First-principles data

| Compound | Symmetry | Case | Functional | Remark | Result |
|---|---|---|---|---|---|
| W | Im3̄m | randomly distributed Sb_W substitutional defects, concentration of 3.0 per 100 host sites | DFT-PBEsol | - | root-mean-square displacement of the atoms from their lattice sites 0.03 Å; largest principal strain against the perfect crystal at equal volume (in any cell, uncertain by up to 2 points) 0.1 % |
| amorphous InGaO_x (In/Ga = 1/5) | - | O atom (neighbours Ga at 1.87 Å (which has 5 O), Ga at 1.94 Å (5 O), In at 2.08 Å (5 O)), quenched, defect-free, sample ID 6, 1 eV broadening applied, energy calibrant: measured ZnO peak | LAK with a full core hole on r2SCAN geometries | not checked against measurements; a learned potential made the glass | peak cross-section of the O K-edge absorption (1st of 4 peaks) 0.79 Mb; peak cross-section of the O K-edge absorption (2nd of 4 peaks) 0.74 Mb; peak cross-section of the O K-edge absorption (3rd of 4 peaks) 0.69 Mb; peak cross-section of the O K-edge absorption (4th of 4 peaks) 0.70 Mb |
| amorphous InGaZnO4 of low density (5.24 g/cm³) | - | In atom (with a share of the trapped electrons; neighbours O at 2.07, 2.22, 2.50 and 2.51 Å; nearest metal Zn at 2.54 Å; 1.91 Å from the defect) at an O vacancy with one H 2.5 Å away (charge -1; as H on metal; the missing O was bonded to 1 In and 2 Zn; the metals nearest to the vacant site are Zn at 1.2 Å, In at 1.9 Å, Zn at 2.8 Å, Ga at 3.1 Å and Ga at 3.4 Å) | DFT-r2SCAN | a learned potential made the glass; metals trap two of the electrons, and in HSE06 such forms are almost never as stable as charge +1 | gain of s electrons in the atom's sphere (relative to the same atom without the defect) 0.23 |
| normal Si–Si bond in the vicinity of the Si₀.₇₅Ge₀.₂₅(001)/SiO₂ interface (Si₀.₇₅Ge₀.₂₅ at the in-plane lattice constant of Si) | - | 1.5 Å into the Si0.75Ge0.25 from interface 1, total charge 0, reaction: Si-Si + H2O → Si-OH + H-Si | DFT-HSE06 | one path at one site in one model; a route with other bond changes is lower; more than one step, with one saddle converged; HSE06 and r2SCAN have different tops; not checked against measurements | energy of the transition state relative to the neutral site alone and H2O in the gas 2.89 eV |
| alpha-Al2O3 | R-3c | C on O's site next to a vacancy of O, net spin 1 μB at charge +3 and 0 μB at charge +2 | DFT-r2SCAN | it has rearranged away from the named sites; one charge is never the lowest (negative U) | mass-weighted displacement ΔQ between the charge states (+3/+2) 1.68 amu^½ Å; largest displacement of an atom between the charge states (+3/+2) 0.21 Å |
| cubic La₂O₃ | Ia3̄ | F interstitial | r2SCAN with HSE06 band edges | a lower state may be missing; the guest may have taken a host atom's site | highest stable charge 1 e |
| α-cristobalite SiO2(101) with 4.9 single silanols per nm² | - | band of the torsion of OH bonded to Hf (one mode per cell) at the reacting site after the step Hf-O-H* + TiCl4 → Hf-O-TiCl3* + HCl (earlier: HfCl4 binds at O-H and loses Cl as HCl, then H2O replaces the grafted group's Cl with OH, releasing HCl (three times)), 1.6 nm² cell | DFT-PBEsol | such values missed their lab check in r2SCAN+rVV10; the product may have lower forms; less sure, as it couples to atoms that were held | harmonic wavenumber 327 cm-1 |
| In-Ga-Zn oxide (amorphous, 3:1:1 metal atomic ratio) | - | O atom (bonded to 3 In and 1 Zn; 3.96 Å from the defect) at an O vacancy holding one H (charge -1; as H on metal; the missing O was bonded to 2 In and 1 Ga; nearest metals In at 2.0 Å, Ga at 2.2 Å, In at 2.3 Å, In at 3.4 Å and Ga at 3.6 Å) | DFT-r2SCAN | such values missed their lab check; a learned potential made the glass; metals trap two of the electrons, and in HSE06 such forms are almost never as stable as charge +1; the sign means little, as η is near 1 | quadrupole coupling C_Q of ¹⁷O 2.42 MHz; field-gradient asymmetry η 0.99 |